Simulation summary

A Ga atom (bonded to 4 O at 1.80 to 1.86 Å) in amorphous-phase Ga₂O₃ (sample 8, generated by quenching, no defect introduced) was studied in HSE06 on r2SCAN geometries (remark: such values missed their lab check; a learned potential made the glass), where its NQCC C_Q for Ga-71 equals -20.3 MHz.

SiH₂Cl₂* → SiHCl₂* + H* on Cl-precovered, Si-terminated NbSi₂(101̄2) (9.1 Cl/nm²) (periodic surface cell of 1.53 square nanometres) was studied in harmonic transition-state theory on RPBE//rev-vdW-DF2 (remark: the surface itself rearranges; the layer rearranges into a lower form than its reference; an adsorbed state may be short-lived; it may split as it lands; the layer has a lower arrangement that the search missed; counts from the reactant's rearranged layer; the top may be too high, as its layer is in a higher form than the reactant's; the search may have missed a lower arrangement of the layer; may include a further rebuilding of the surface; the barrier may be far too high, as the top wasn't joined to the reactant; no saddle, as the path falls straight to the products; the reactant is unbound in this method, so this means little), where its base-10 logarithm of the forward reaction rate constant in s⁻¹ at 200 °C equals -13.0, its base-10 logarithm of the forward reaction rate constant in s⁻¹ at 300 °C equals -8.9 and its base-10 logarithm of the forward reaction rate constant in s⁻¹ at 400 °C equals -6.1.

Within rev-vdW-DF2, the band of the skeletal bend at N bonded to two Al and two C (mixed with the symmetric Al-N stretch of N bonded to two Al and two C; one mode per cell) at the reacting site before the step SiMe3* → SiMe2* + Me* (earlier: SiMe3(NMe2) dissociates at its bond to NMe2) on bare Al(111) surface (slab model with a cell area of 1.1 nm²) (remark: such values missed their lab check in r2SCAN+rVV10) is found to have a wave number (harmonic) of 494 1/cm.

The reaction Ge-Se + H2 → Ge-H + H-Se of one molecule with one Ge-Se bond in vitreous GeSe (for a representative 2.38 Å Ge–Se bond, attacked Ge coordinated by 2 Se and 2 Ge, leaving Se by 2 Ge, Ge–Se–Ge angle 105°) was studied in rev-vdW-DF2 on r2SCAN+rVV10 geometries (remark: not checked against measurements; a learned potential made the glass), where its relative energy ΔE of the reactant complex (free gas + empty glass = 0) equals 0.59 eV.

iridium thermal ALD on an Ir(111) substrate with [Ir(hfac)(CO)₂] as precursor and O₂ and CH₃OH as first and second co-reactants (doses: 10 Pa for 2 s then 100 Pa for 10 s then 100 Pa for 10 s, with 5 s purges, hfac: hexafluoroacetylacetonate) was studied in a mean-field microkinetic model on optB88-vdW//rev-vdW-DF2 (worse than guessing on published processes) (remark: this model missed its lab check; the model has no sink for the precursor's carbon, so any that stays limits growth; no sign that the precursor is stable; near this end, the outcome rests on a by-product's vapour pressure, which is very unsure; near this end, etching may be this functional's error), where its highest temperature of the ALD window, scanned from 50 to 400 °C equals 375 °C.

Within LDA on PBEsol geometries, Zn randomly substituted for Cu in Cu [No. 225] (25.0 defects per 100 lattice sites) is found to have a density of states at the Fermi level of 0.30 states/(eV atom).

Within r2SCAN+rVV10, the band of the C-H stretch of CH3 bonded to N (the highest in wavenumber of 4 such; one mode per cell) at the reacting site after the step Hf(NMe2)4 → Hf(NMe2)3* + NMe2* on Ru(0001), with a quarter layer of O in hcp hollows (2×2) (1.0 nm² cell) (remark: the product may have lower forms) is found to have a mean internuclear distance r of the bonds taking part in the stretch of 1.092 angstrom and an interatomic force constant along the bond axis, from the Cartesian Hessian of 29.9 eV/Å².

The band of the Zr-O stretch of OH bonded to two Zr (mixed with the bend of OH bonded to two Zr; one mode per cell) at the reacting site after the step O-H* + MoO2Cl2 → O-MoO2Cl* + HCl on hydroxylated monoclinic ZrO2(001), with 7.5 bridging OH per nm² (1.1 nm² cell) was studied in DFT (PBEsol) (remark: not checked against measurements; the product may have lower forms; less sure, as it couples to atoms that were held; rough, from few k-points), where its IIR per cell (in-plane, x + y) equals 500 km/mol.

Within LAK ΔSCF on r2SCAN geometries, a Zn atom (with a share of the trapped electrons; neighbours O at 1.98 and 2.07 Å; H at 1.69 Å; nearest metal Ga at 2.58 Å; 1.67 Å from the defect) at an O vacancy with one H 2.9 Å away (charge -1; as H on metal; the missing O was bonded to 1 Ga and 3 Zn; the metals nearest to the vacant site are Zn at 1.7 Å, Ga at 1.7 Å, Zn at 1.7 Å, Zn at 2.6 Å and Zn at 2.9 Å) in amorphous mixed oxide of indium, gallium and zinc in the atomic proportions 1:3:6 (remark: not checked against measurements; a learned potential made the glass; metals trap two of the electrons, and in HSE06 such forms are almost never as stable as charge +1; without the cell's charged background, about 0.2 eV higher per unit of positive charge) is found to have a zinc 2p core-level binding energy minus its mean value in the film without defects of 0.17 eV.

substitutional P on the Ru site in amorphous Ru₇₂B₂₈ (arithmetic mean over sites) was studied in RPBE on r2SCAN geometries (remark: the same calculation in r2SCAN missed its lab check; a learned potential made the glass; some hops differ from the host atom's; some hops end in hardly any well; only 2 sites gave a value; sites were chosen for an easy hop of the host's atom), where its activation energy of the vacancy hop relative to that of Ru itself (difference in barriers minus vacancy binding) equals 0.17 eV.

Sc_Si in TaSi₂(101̄2) (Si-terminated, top-plane site) was studied in RPBE on rescaled rev-vdW-DF2 geometries (remark: the same calculation in rev-vdW-DF2 missed its lab check on pure metals), where its Sc_Si defect formation energy with chemical potentials from solid Sc and solid Si equals 0.53 eV and its energy of segregation from the corresponding site 4.2 Å deep to this site (negative if favorable) equals -0.87 eV.

polar orthorhombic (Pca21) Hf0.5Zr0.5O2 with Y on 6.25% of the cation sites and W on 3.12% of the cation sites (stress-free, one quasi-random Zr15Hf14Y2WO64 cell, uniform polarization reversal with the polar and spacer layers swapping roles) was studied in HSE06 on r2SCAN+rVV10 geometries (remark: not checked against measurements), where its switching barrier Eb equals 40.7 meV per formula unit.

the Rh(C₂H₅)₂Cl···Zn(C₂H₅)Cl product complex formed by gas-phase ligand exchange between Rh(C₂H₅)Cl₂ and Zn(C₂H₅)₂ (singlet spin state) was studied in ωB97X-D3(BJ), where its Rh–C bond length (additional bond between the reactants) equals 2.24 angstrom, its Mayer bond order of the extra rhodium–carbon bond connecting the two reactant fragments equals 0.29, its Rh–H bond length (additional bond between the reactants) equals 1.76 angstrom, its Mayer bond order of the extra rhodium–hydrogen bond connecting the two reactant fragments equals 0.33, its Cl–Zn bond length (additional bond between the reactants) equals 2.37 angstrom and its Mayer bond order of the extra chlorine–zinc bond connecting the two reactant fragments equals 0.44.

Within DD-r2SCAN, a Cu–La defect pair (Cuᵢ–La(Hf)) in monoclinic HfO₂ [No. 14] (μ_tot(q = -1) = 1 μB, μ_tot(q = -2) = 0 μB) (remark: one charge is never the lowest (negative U); such values missed their lab check) is found to have an E(q = -1, Req of q = -2) − E(q = -1, Req of q = -1) of 1.04 eV, a Huang–Rhys factor for lattice relaxation after the charge-state change -2 → -1, evaluated in charge state -1 of 29, an effective phonon energy ħΩ in charge state -1, along the -1/-2 configuration coordinate of 30 meV, an E(q = -2, Req of q = -1) − E(q = -2, Req of q = -2) of 1.00 eV, a Huang–Rhys factor for lattice relaxation after the charge-state change -1 → -2, evaluated in charge state -2 of 26 and an effective phonon energy ħΩ in charge state -2, along the -1/-2 configuration coordinate of 31 meV.

Within HSE06 on r2SCAN geometries, a Ga atom (bonded to 4 O at 1.78 to 1.88 Å) in a-Ga-Zn-O (cation ratio Ga:Zn = 2:1) (sample 4, generated by quenching, no defect introduced) (remark: such values missed their lab check; a learned potential made the glass) is found to have a NQCC C_Q for Ga-71 of 30.1 MHz.

An O atom (bonded to 2 Ga and 1 Zn; 3.81 Å from the defect) at interstitial H (charge -1; as H on metal; nearest metals Zn at 1.7 Å, Zn at 1.7 Å, Ga at 2.6 Å, Ga at 3.0 Å and Zn at 3.4 Å) in a-Ga-Zn-O (cation ratio Ga:Zn = 1:1) was studied in r2SCAN meta-GGA (remark: not checked against measurements; a learned potential made the glass; the structure isn't a minimum in HSE06; usually not the lowest form at this charge; without the cell's charged background, about 0.2 eV higher per unit of positive charge; with the core hole its sign may differ), where its O 1s binding energy shift in the initial-state approximation, relative to the O mean in the pristine film equals -0.09 eV and its O 1s binding energy shift in the initial-state approximation, relative to the same atom without the defect equals 0.05 eV.

the gas-phase protonolysis TS for SiF₃OCH₃ + CH₃OH → SiF₂(OCH₃)₂ + HF (singlet PES) was studied in ωB97X-D3(BJ), where its imag. freq. (abs. value) equals 673 1/cm and its Σq_Hirshfeld (atoms of reactant 1) equals -0.21 e.

Within r2SCAN meta-GGA, amorphous indium tantalum oxide (In:Ta = 5:1 in atomic ratio) with interstitial hydrogen (remark: a learned potential made the glass; probably too shallow; leaves out levels buried in the valence band) is found to have a standard deviation across sites of the occupied Kohn–Sham hydrogen level, in the -1 charge state of 0.19 eV.

Within ωB97X-D3(BJ), the reactant complex of the gas-phase protolysis Hf(N(CH3)2)4 + (CH3)2NNH2 → Hf(CH3N(CH3)NH)(N(CH3)2)3 + HN(CH3)2 (singlet) is found to have a ΔS(298 K, 1 bar) relative to separated reactants of -190.5 J/(mol K) and a Σq_Hirshfeld (atoms of reactant 1) of -0.21 e.

A Si–Sc defect pair (SiC–ScSi) in 4H-SiC (4H polytype, charge +3, on the Si site with 4 C at 1.88 to 1.89 Å and the C site with 4 Si at 1.89 Å, atom: Si with 4 C at 1.82 to 1.91 Å, 1 Sc at 2.30 Å and 3 Si at 2.40 to 2.44 Å, part of the defect) was studied in PBEsol ΔSCF on r2SCAN geometries (remark: such values missed their lab check; the frozen core may make Si's shifts 10 to 20% too large), where its ΔEB(Si 2p) relative to the perfect-crystal Si site average equals 1.78 eV.

Within RPBE ΔSCF on r2SCAN+rVV10 geometries, a Cl atom (in Cl4W; bonded to W, and to 2 Ti of the surface; one of 4 alike) of the adsorbed product of the step WCl5 → WCl4* + Cl* on bare Ti(0001) (coverage 0.84 per nm²) (remark: not checked against measurements; the product may have lower forms) is found to have a Cl 2p3/2 binding energy shift relative to Cl bonded to H in gas-phase HCl (work function of the adsorbate-free surface added) of -3.34 eV.

the vapor-phase ligand metathesis of Nb(CH₃)₂F₃ with Al(CH₃)₃ giving Nb(CH₃)₃F₂ and Al(CH₃)₂F was studied in PBE0-D3(BJ)//ωB97X-D3(BJ) (remark: not checked against measurements), where its reaction enthalpy ΔHr (298 K) equals -22.5 kJ mol⁻¹.

The reaction Ta-N + HCl → Ta-Cl + H-N of one molecule with one Ta-N bond in amorphous Ta3N5 (at one 2.12 Å bond picked as typical, with the attacked Ta bonded to 6 N, and the leaving N to 4 Ta at angles of 88°, 99° and 171° to the bond) was studied in PBE0-D3(BJ) on r2SCAN+rVV10 geometries (remark: the same calculation in r2SCAN+rVV10 missed its lab check on reaction energies; a learned potential made the glass; other bonds change too; the search is unsure in glasses with a metal; the molecule splits at another bond first; the attacked bond doesn't fully break), where its reaction energy ΔE referenced to the isolated molecule and the bare glass, negative if favorable equals 0.98 eV.

Within HSE06 (partly with r2SCAN force constants) + T-matrix, a C atom occupying a Ga lattice site (CGa) in gallium arsenide (GaAs) (zero net charge, N↑ − N↓ = 1) (remark: not checked against measurements; leaves out scattering by the defect's spin or reorientation; the change in the bonds probably reaches beyond the atoms calculated; from a small supercell, whose images affect the defect strongly) is found to have a lowest-lying phonon scattering resonance frequency, phase-shift derived, sharp or broad of 3.6 THz.

An O atom (bonded to 3 Ga; 2.94 Å from the defect) at an O vacancy (charge 0; the missing O was bonded to 2 Ga and 1 Zn; nearest metals Ga at 1.4 Å, Ga at 1.6 Å, Zn at 2.3 Å, Ga at 2.8 Å and Ga at 3.2 Å) in a-Ga-Zn-O (cation ratio Ga:Zn = 5:1) was studied in r2SCAN meta-GGA (remark: such values missed their lab check; a learned potential made the glass), where its C_Q(¹⁷O) equals 5.88 MHz and its quadrupole asymmetry parameter η equals 0.31.

Within rev-vdW-DF2, single Sr atom on unsupported 1H-phase TaS₂ monolayer with one substitutional O at an upper-face S site (at the transition state for crossing the sheet) is found to have a z coordinate relative to the sheet's mid-plane of -3.44 angstrom, a q_Bader(Sr) of 1.53 e, a Hirshfeld moment on Sr of 0.00 μ_B, a total magnetisation of 0.0 μ_B, a shortest Sr–S interatomic distance of 2.81 angstrom and a shortest Sr–Ta interatomic distance of 3.33 angstrom.

zinc blende GaN co-doped with 25% Be and 25% Sn on the cation sites (fully relaxed, single Ga₂₄Be₁₂Sn₁₂N₄₈ SQS) was studied in HSE06 on r2SCAN+rVV10 geometries (remark: not checked against measurements), where its energy difference from the wurtzite phase, E − E_wurtzite equals 19.6 meV per formula unit.

A Ru atom occupying a Ti lattice site (RuTi) in rutile (TiO₂) (charge +2, spin 1, about C2 symmetry, nucleus: O with 1 Ru at 1.84 Å and 2 Ti at 2.12 to 2.13 Å, 1.84 Å from the atom with the most spin, mean of 2 alike) was studied in r2SCAN on HSE06 geometries, where its e²qQ/h for ¹⁷O equals -2.69 MHz and its Voronoi atomic spin population ρ equals 0.064 electrons.

Within LAK, the Lu-Ni-Al compound Lu₂Ni₂Al [No. 71] (remark: not checked against measurements) is found to have a Sharvin conductance per unit area through the (001) plane of 0.526 ×10¹⁵ S/m², a Sharvin conductance per unit area through the (100) plane of 0.671 ×10¹⁵ S/m², a Sharvin conductance per unit area through the (010) plane of 0.343 ×10¹⁵ S/m², a Sharvin conductance per unit area through the (110) plane of 0.592 ×10¹⁵ S/m², a Sharvin conductance per unit area through the (101) plane of 0.686 ×10¹⁵ S/m² and a Sharvin conductance per unit area through the (011) plane of 0.406 ×10¹⁵ S/m².

Ni(401) surface [No. 225] (unreconstructed (100) vicinal) was studied in DFT (PBEsol) (remark: not checked against measurements), where its WF equals 4.78 eV. In the lab, Ni (Fm-3m) shows a work function of 5.15 eV (clean metal electrode).

an orthorhombic (Pca2_1) Hf₀.₅Zr₀.₅O₂(001) ferroelectric capacitor with W(110) electrodes at zero bias (8-cation-plane ordered alloy film, W (bcc) strained to match, abrupt contacts, up-polarized single-domain state, P vs. cubic fluorite, top contact with 1/2 added H per terminal cation) was studied in TASK on r2SCAN+rVV10 geometries (remark: not checked against measurements), where its Ez in the film (+z along the out-of-plane polarization) equals 1.9 MV/cm.

Within RPBE//r2SCAN+rVV10, the reaction CH3* + H* → CH4(g) (recombinative desorption) at two bonded surface atoms (Ga-CH3 and N-H) on GaAs (110) surface, otherwise clean (1.35 nm² simulation cell) (remark: r2SCAN+rVV10 missed its lab check on barriers) is found to have a barrier height of 2.01 eV and a barrier for the back reaction of the adsorbed products of 1.48 eV.